Calculated properties

crystal & symmetry & case & theory & result \\
\hline
ZrNbTe4 & P-3m1, No. 164 & neutral interstitial H atom, 24-atom supercell & r2SCAN meta-GGA & density of states within about 0.4 eV of the Fermi level 0.418 states/eV per atom \\
Ba2Pd3AuSn4 & P-4m2, No. 115 & neutral native Pd interstitial, 30-atom supercell & DFT (PBEsol) & density of states within about 0.4 eV of the Fermi level 0.503 states/eV per atom \\
RuCo2Ni3Al6 & Pmm2 & neutral Ru-on-Co antisite (next to 8 Al, 3 Co and 3 Ni), 24-atom cell & DFT (PBEsol) & density of states within about 0.4 eV of the Fermi level 0.394 states/eV per atom \\
NiAs-type AlP & - & Rh on the Al site, 1 of 24 replaced & r2SCAN meta-GGA & density of states within about 0.4 eV of the Fermi level 0.126 states/eV per atom \\
Y2PdAuAl4 & Amm2, No. 38 & neutral Y-on-Al antisite (5-fold site), 32-atom supercell & HISS & density of states within about 0.4 eV of the Fermi level 0.237 states/eV per atom \\
Fe7Rh & Im-3m & - & r2SCAN meta-GGA & density of states within about 0.4 eV of the Fermi level 0.648 states/eV per atom; spin polarisation near the Fermi level -58.28 %; largest spin moment on one atom 2.943 μB \\
Hf2CoAl8 & Cmmm, No. 65 & - & HSE06 hybrid DFT & density of states within about 0.4 eV of the Fermi level 0.288 states/eV per atom \\
UFe2P2 & I4/mmm, No. 139 & Mn on the Fe site, 1 of 10 replaced & DFT (PBEsol) & density of states within about 0.4 eV of the Fermi level 1.475 states/eV per atom; spin polarisation near the Fermi level 7.28 % \\
In3Se2S2 & P-1, No. 2 & - & DFT-LDA & density of states within about 0.4 eV of the Fermi level 0.201 states/eV per atom \\
Hf3GaN & Cmcm & - & r2SCAN+SOC & density of states within about 0.4 eV of the Fermi level 0.469 states/eV per atom \\
HfZr2NbTe8 & P-1, No. 2 & neutral Te monovacancy (site 2 of 4), 24-atom supercell & HSE06+D3(BJ) & density of states within about 0.4 eV of the Fermi level 0.226 states/eV per atom \\
Hf4AlC2Se & P-6m2, No. 187 & - & HSE06 hybrid DFT & density of states within about 0.4 eV of the Fermi level 0.188 states/eV per atom \\